Within DFT-r2SCAN, Y₃SiN (space group Cmcm, orthorhombic) is found to have a volume dependence of the magnetic moment, ∂ln m/∂ln V of -0.12 and a bulk modulus of elasticity of 94.8 GPa.

Sr6FeTi3O14 (space group P4mm) was studied in r2SCAN+U, where its volume dependence of the magnetic moment, ∂ln m/∂ln V equals 0.25 and its bulk modulus of elasticity equals 150 GPa.

EuZn₂P₂ (space group P-3m1, trigonal) was studied in DFT-r2SCAN, where its volume dependence of the magnetic moment, ∂ln m/∂ln V equals 0.00 and its bulk modulus of elasticity equals 71.8 GPa.

TiCr₂Mn (space group F-43m, cubic) was studied in DFT-r2SCAN, where its volume dependence of the magnetic moment, ∂ln m/∂ln V equals 2.42 and its bulk modulus of elasticity equals 97.1 GPa.

Ba2RhGe (space group R3m) was studied in r2SCAN+rVV10, where its volume dependence of the magnetic moment, ∂ln m/∂ln V equals -1.80 and its bulk modulus of elasticity equals 17.4 GPa.

Within DFT-r2SCAN, Cr7Mn (space group R-3m) is found to have a volume dependence of the magnetic moment, ∂ln m/∂ln V of 1.65 and a bulk modulus of elasticity of 81.9 GPa.

Within DFT-r2SCAN, A-site-ordered perovskite NdCu₃Ru₄O₁₂ (remark: 4f moments left out) is found to have a volume dependence of the magnetic moment, ∂ln m/∂ln V of 1.05 and a bulk modulus of elasticity of 237 GPa.

Within DFT-r2SCAN, Mg₃CoPd₂In₃ (space group P-62m, hexagonal) is found to have a volume dependence of the magnetic moment, ∂ln m/∂ln V of 2.62 and a bulk modulus of elasticity of 79.0 GPa.

Within DFT-r2SCAN, Ti₆InSn (space group Pm-3, cubic) is found to have a volume dependence of the magnetic moment, ∂ln m/∂ln V of 0.19 and a bulk modulus of elasticity of 112 GPa.

Within r2SCAN+U, Ca₃Fe₂Mo₂O₁₂ (space group P1, triclinic) is found to have a volume dependence of the magnetic moment, ∂ln m/∂ln V of 0.07 and a bulk modulus of elasticity of 149 GPa.

Within DFT-r2SCAN, Ti₃Rh₂Pt (space group P4/mmm, tetragonal) is found to have a volume dependence of the magnetic moment, ∂ln m/∂ln V of 1.23 and a bulk modulus of elasticity of 194 GPa.

Within r2SCAN+U, Mn₆O₇F₅ (space group Cm, monoclinic) is found to have a volume dependence of the magnetic moment, ∂ln m/∂ln V of 0.15 and a bulk modulus of elasticity of 101 GPa.

Within DFT-r2SCAN, NiPt (space group Pmma) is found to have a volume dependence of the magnetic moment, ∂ln m/∂ln V of 0.81 and a bulk modulus of elasticity of 219 GPa.

MgTiAu4 (space group P4/mmm) was studied in DFT-r2SCAN, where its volume dependence of the magnetic moment, ∂ln m/∂ln V equals 4.28 and its bulk modulus of elasticity equals 129 GPa.

ZrMn₆Si₆ (space group P6/mmm, hexagonal) was studied in DFT-r2SCAN, where its volume dependence of the magnetic moment, ∂ln m/∂ln V equals 1.11 and its bulk modulus of elasticity equals 173 GPa.

TaFe₄Au (space group F-43m, cubic) was studied in DFT-r2SCAN, where its volume dependence of the magnetic moment, ∂ln m/∂ln V equals 1.10 and its bulk modulus of elasticity equals 165 GPa.

Within r2SCAN+rVV10, FeTa₂S₅ (space group Cmcm, orthorhombic) is found to have a volume dependence of the magnetic moment, ∂ln m/∂ln V of 0.61 and a bulk modulus of elasticity of 30.2 GPa.

FePd5P (space group P4/mmm) was studied in DFT-r2SCAN, where its volume dependence of the magnetic moment, ∂ln m/∂ln V equals 0.08 and its bulk modulus of elasticity equals 183 GPa.

Mn₂CrVTe₆ (space group R3, rhombohedral) was studied in r2SCAN+rVV10, where its volume dependence of the magnetic moment, ∂ln m/∂ln V equals 0.58 and its bulk modulus of elasticity equals 58.0 GPa.

Within DFT-r2SCAN, Ni₉GaSi₂ (space group P4/mmm, tetragonal) is found to have a volume dependence of the magnetic moment, ∂ln m/∂ln V of 1.28 and a bulk modulus of elasticity of 227 GPa.

Within DFT-r2SCAN, SrCaNi₄ (space group F-43m, cubic) is found to have a volume dependence of the magnetic moment, ∂ln m/∂ln V of 5.57 and a bulk modulus of elasticity of 90.3 GPa.

NiMnPdS₄ (space group Imma, orthorhombic) was studied in DFT-r2SCAN, where its volume dependence of the magnetic moment, ∂ln m/∂ln V equals 1.95 and its bulk modulus of elasticity equals 97.9 GPa.

V₆MnSi (space group Pm-3, cubic) was studied in DFT-r2SCAN, where its volume dependence of the magnetic moment, ∂ln m/∂ln V equals 4.60 and its bulk modulus of elasticity equals 172 GPa.

Ni₄Cu₂Zn (space group C2/m, monoclinic) was studied in DFT-r2SCAN, where its volume dependence of the magnetic moment, ∂ln m/∂ln V equals 2.46 and its bulk modulus of elasticity equals 187 GPa.